formula  symmetry  system  method  lowest Γ-point phonon frequency excluding acoustic modes (imaginary reported as negative) [1/cm]
cubic PdSn$_2$  Fm$\bar{3}$m, cubic  +3% strain applied along the [001] axis  DFT (LDA)  121.6
rhombohedral BaPdAgGa  R3m, rhombohedral  -  DFT-PBEsol  56.53